First-principles data

At the LDA level, Li3Ti2Ir3B (R3m) shows a density of states within about 0.2 eV of the Fermi energy of 0.653 states/eV per atom and a highest spin moment of any atom of 0.002 μB.

According to PBEsol, Sr6CN2Se (P4/mmm) has a formation energy per atom of -0.4 eV per atom.

According to PBEsol, NbW2CN2 (P3m1) has an average volume per atom of 12 Å^3/atom.

At the r2SCAN level, LuAu2In (Fm-3m) shows a density of states within about 0.2 eV of the Fermi energy of 0.384 states/eV per atom and a mean magnitude of the group velocity on the Fermi surface of 9.428 10⁵ m/s.

According to PBEsol, ordered Hf0.25Ti0.75N (Cmmm) (biaxially strained by -1% in the (001) plane) has an a of 5.994 Å, a lattice parameter b of 8.494 Å, a unit-cell parameter c of 3.060 Å, a theoretical density of 8.059 g/cm3, a ⟨dNN⟩ of 2.110 Å and a distance from hafnium to the closest atom in its first coordination shell of 2.162 Å.

At the PBEsol level, Mg3SnO (Pm-3m) shows an average volume per atom of 16 Å^3/atom.

According to rSCAN, a freestanding sheet of ordered Sn0.5Ge0.5SSe (remark: doubtful) has an E_vac − E_CBM of 5.9 eV.

At the PBEsol level, ZnSiN2 (R3m) (biaxially strained by -3% in the (10-10) plane) shows an E_strained − E_unstrained of 23.11 meV/atom and a ⟨σ∥⟩ (tension positive) of -11.70 GPa.

At the r2SCAN level, Zr2WVO8 (Cmmm) shows a density of states within about 0.4 eV of the Fermi energy of 0.292 states/eV per atom, a spin polarisation in the vicinity of the Fermi level of 71.23 % and a highest spin moment of any atom of 1.942 μB.

At the PET-OMat-S+D3(BJ) (machine-learned potential) level, InGaSe2 (P-3m1) shows an average volume per atom of 27 Å^3/atom.

According to MS2, HfZrO4 (Pmn21) (remark: doubtful: it includes the strain energy of another functional's geometry) has a formation energy per atom of -3.6 eV per atom.

According to PBEsol, RbZrBr3 (P6_3/mmc) (+4.5% shear, axes [1-100] and [11-20]) has a ⟨dNN⟩ of 2.917 Å, a distance from bromine to the closest atom in its first coordination shell of 2.754 Å and a maximum distance from Br to its first-shell neighbors of 2.776 Å.

Measurements on La2O3 (C-form, Ia-3) find an optical gap of 5.6 eV (film, onset of strong absorption, UV absorption edge). At the PBEsol level, La2O3 (Pbcn) shows a computed Eg (direct) of 3.932 eV.

At the RPBE level, a freestanding sheet of In2SbCl (remark: doubtful) shows a VBM depth below vacuum of 4.7 eV.

At the MACE-MPA-0 (machine-learned potential) level, a freestanding sheet of BN (biaxially strained in plane by +1.5%) shows an E_strained − E_unstrained of 9.781 meV/atom and an average in-plane stress (tensile positive) of 3.726 N/m.

According to PET-OMat-S (machine-learned potential), marcasite-type FeP2 (Pnnm) (remark: without LO-TO splitting) has a highest phonon wavenumber at q = 0 (without LO–TO splitting) of 491 cm-1.